DFT results

Task: estimate the r2SCAN result for C on O's site next to Ta on Hf's site in monoclinic HfO2 in P21/c (charge +2, at a 3-fold site of O, C1 symmetry, local vibrational mode: the only one, mainly a stretch of O-C) (remark: its lab check passed, but had no case like this).
Answer: harmonic wavenumber 917 cm-1, harmonic wavenumber (¹³C in place of ¹²C at the defect's C) 893 cm-1 and harmonic wavenumber (¹⁸O in place of ¹⁶O at an O 1.45 Å from the defect's C) 905 cm-1

Task: estimate the r2SCAN+rVV10 result for a gain peak (mostly the N-H stretch of hydrogen-bonded NH bonded to two Si; the higher in wavenumber of 2 such) in the infrared difference spectrum (after less before, reacting groups only, field normal to the surface, 20 cm-1 line width) of the step N-H* + SiH2I2 → N-SiH2I* + HI on β-phase Si3N4 (0001) surface with areal densities of 6.0 NH2/nm² and 6.0 NH/nm² (1.5 nm² cell) (remark: such values missed their lab check in r2SCAN+rVV10; the product may have lower forms).
Answer: harmonic wavenumber 3314 cm-1

Q: What does RPBE at r2SCAN's lattice give for C on Si's site next to interstitial Cr in diamond cubic Si in Fd-3m (charge 0, Cs symmetry, local vibrational mode: the 2nd highest of 2 found about its light atoms) (remark: further local modes may be missing)?
A: The harmonic wavenumber (64-site cell, one k-point) is 613 cm-1.

Q: What does PBEsol give for the band of the skeletal bend at N bonded to two C and Mo (mixed with the skeletal bend at Mo bonded to three N and O; one mode per cell) at the reacting site after the step O-H* + Mo(NtBu)2(NMe2)2 → O-Mo(NtBu)2(NMe2)* + HNMe2 on (101) surface of α-cristobalite SiO2 with 4.9 Q³ silanols/nm² (1.6 nm² cell) (remark: such values missed their lab check in r2SCAN+rVV10; the product may have lower forms)?
A: The harmonic wavenumber is 321 cm-1.

Task: estimate the HSE06 at r2SCAN's lattice result for C on Al's site next to Si on Al's site in α-Al2O3 in R-3c (charge +2, C3 symmetry, local vibrational mode: the 2nd highest of 2, mostly of atoms other than the defect's C and Si) (remark: its lab check passed, but had no case like this).
Answer: harmonic wavenumber (80-site cell, one k-point) 1072 cm-1

Q: What does RPBE at r2SCAN's lattice give for a Ge–H defect pair (Ge_Ga–H_i) in beta-Ga2O3 (charge 0, at a 4-fold site of Ga, C1 symmetry, local vibrational mode: the 2nd highest of 3, mainly a stretch of Ga-H)?
A: The harmonic wavenumber is 1348 cm-1.